First-principles data

crystal; case; functional; remark; result
gaseous InCl(AsH3); name: (arsine)chloroindium; binary-encounter-Bethe (BEB) theory on G0W0 levels//ωB97X-D3(BJ); this method missed its lab check; peak total electron-impact ionization cross section 14.0 Å²
gaseous Si(NEt2); name: (diethylamido)silicon; binary-encounter-Bethe (BEB) theory on Hartree-Fock orbitals with an ωB97M-V threshold; this method missed its lab check; peak total electron-impact ionization cross section 16.6 Å²
gaseous MoCpCl2; name: dichloro(cyclopentadienyl)molybdenum; binary-encounter-Bethe (BEB) theory on G0W0 levels//ωB97X-D3(BJ); not checked against measurements; "peak total electron-impact ionization cross section 24.3 Å²; electron energy at the peak of the ionization cross section 70 eV"
gaseous SiH(NH2)3; name: triaminosilane; binary-encounter-Bethe (BEB) theory on Hartree-Fock orbitals with an ωB97M-V threshold; this method missed its lab check; peak total electron-impact ionization cross section 10.9 Å²
gaseous CrO2(NEtMe)2; name: bis(ethylmethylamido)dioxochromium; binary-encounter-Bethe (BEB) theory on G0W0 levels//ωB97X-D3(BJ); not checked against measurements; "peak total electron-impact ionization cross section 29.2 Å²; electron energy at the peak of the ionization cross section 80 eV"
gaseous Si(SiH3); name: (silyl)silicon; binary-encounter-Bethe (BEB) theory on Hartree-Fock orbitals with an ωB97M-V threshold; this method missed its lab check; peak total electron-impact ionization cross section 8.96 Å²
gaseous MoO2(OiPr); name: isopropoxodioxomolybdenum; binary-encounter-Bethe (BEB) theory on G0W0 levels//ωB97X-D3(BJ); not checked against measurements; "peak total electron-impact ionization cross section 17.8 Å²; electron energy at the peak of the ionization cross section 84 eV"
gaseous GaMe2(vinyl); name: dimethyl(vinyl)gallium; binary-encounter-Bethe (BEB) theory on Hartree-Fock orbitals with an ωB97M-V threshold; this method missed its lab check; peak total electron-impact ionization cross section 14.3 Å²
gaseous CFI3; name: fluorotriiodomethane; binary-encounter-Bethe (BEB) theory on Hartree-Fock orbitals with an ωB97M-V threshold; this method missed its lab check; peak total electron-impact ionization cross section 17.1 Å²
gaseous MgH(vinyl); name: hydrido(vinyl)magnesium; binary-encounter-Bethe (BEB) theory on Hartree-Fock orbitals with an ωB97M-V threshold; this method missed its lab check; peak total electron-impact ionization cross section 8.75 Å²
gaseous SnMe3(OSiMe3); name: trimethyl(trimethylsiloxo)tin; binary-encounter-Bethe (BEB) theory on Hartree-Fock orbitals with an ωB97M-V threshold; this method missed its lab check; peak total electron-impact ionization cross section 25.5 Å²
gaseous GeH3(NH2); name: aminogermane; binary-encounter-Bethe (BEB) theory on Hartree-Fock orbitals with an ωB97M-V threshold; this method missed its lab check; peak total electron-impact ionization cross section 7.13 Å²
gaseous GeMe3(OPh); name: trimethyl(phenoxy)germane; binary-encounter-Bethe (BEB) theory on Hartree-Fock orbitals with an ωB97M-V threshold; this method missed its lab check; peak total electron-impact ionization cross section 25.4 Å²
gaseous SiEt(OMe)3; name: ethyltrimethoxysilane; binary-encounter-Bethe (BEB) theory on G0W0 levels//ωB97X-D3(BJ); this method missed its lab check; peak total electron-impact ionization cross section 23.1 Å²
gaseous YCp2(SH); name: bis(cyclopentadienyl)(sulfanyl)yttrium; binary-encounter-Bethe (BEB) theory on G0W0 levels//ωB97X-D3(BJ); not checked against measurements; "peak total electron-impact ionization cross section 33.3 Å²; electron energy at the peak of the ionization cross section 68 eV"
gaseous SnCl2(NH3); name: amminedichlorotin; binary-encounter-Bethe (BEB) theory on G0W0 levels//ωB97X-D3(BJ); this method missed its lab check; peak total electron-impact ionization cross section 15.0 Å²
gaseous RuO2(OH)2; name: dihydroxodioxoruthenium; binary-encounter-Bethe (BEB) theory on G0W0 levels//ωB97X-D3(BJ); not checked against measurements; "peak total electron-impact ionization cross section 11.8 Å²; electron energy at the peak of the ionization cross section 95 eV"
gaseous IrH3; name: iridium trihydride; binary-encounter-Bethe (BEB) theory on G0W0 levels//ωB97X-D3(BJ); not checked against measurements; "peak total electron-impact ionization cross section 9.22 Å²; electron energy at the peak of the ionization cross section 66 eV"
gaseous Hf(NMe2)3(NSi2H6); name: tris(dimethylamido)(disilylamido)hafnium; binary-encounter-Bethe (BEB) theory on Hartree-Fock orbitals with an ωB97M-V threshold; not checked against measurements; "peak total electron-impact ionization cross section 36.5 Å²; electron energy at the peak of the ionization cross section 74 eV"
gaseous Ge(vinyl)4; name: tetravinylgermane; binary-encounter-Bethe (BEB) theory on G0W0 levels//ωB97X-D3(BJ); this method missed its lab check; peak total electron-impact ionization cross section 24.9 Å²
gaseous W(vinyl)Cl5; name: pentachloro(vinyl)tungsten; binary-encounter-Bethe (BEB) theory on G0W0 levels//ωB97X-D3(BJ); not checked against measurements; "peak total electron-impact ionization cross section 27.7 Å²; electron energy at the peak of the ionization cross section 68 eV"
gaseous Al(CF3)Cl2; name: dichloro(trifluoromethyl)aluminium; binary-encounter-Bethe (BEB) theory on G0W0 levels//ωB97X-D3(BJ); this method missed its lab check; peak total electron-impact ionization cross section 13.5 Å²
gaseous MgH(OMe); name: hydrido(methoxo)magnesium; binary-encounter-Bethe (BEB) theory on Hartree-Fock orbitals with an ωB97M-V threshold; this method missed its lab check; peak total electron-impact ionization cross section 8.14 Å²